{"compound": "amorphous ZrSiO4", "system": "one H2O molecule, at one cell's bottleneck, in a ring of 1 Zr, 6 Si and 7 O atoms, centred 1.88 Å from the nearest atom of the undisturbed glass, closest contact H to O 1.92 Å", "method": "r²SCAN+rVV10", "remark": "a learned potential made the glass; for the intact gas, which may also react with the glass; a lower path may be missing", "length of the hop over the barrier [Å]": 1.9, "largest net move of an atom of the glass in the hop over the barrier [Å]": 0.5, "barrier of that single hop from its shallower side (at coarser settings) [eV]": 0.04, "barrier of that single hop from its deeper side (at coarser settings) [eV]": 0.76}
{"compound": "GeSe with an amorphous structure", "system": "one Ar atom, at one cell's bottleneck, in a ring of 11 Ge and 5 Se atoms, centred 1.83 Å from the nearest atom of the undisturbed glass, closest contact Ar to Se 3.00 Å", "method": "r²SCAN+rVV10", "remark": "a learned potential made the glass; the top is approximate, as no saddle converged", "length of the hop over the barrier [Å]": 4.3, "largest net move of an atom of the glass in the hop over the barrier [Å]": 1.0, "barrier of that single hop from its shallower side (at coarser settings) [eV]": 0.52, "barrier of that single hop from its deeper side (at coarser settings) [eV]": 1.30}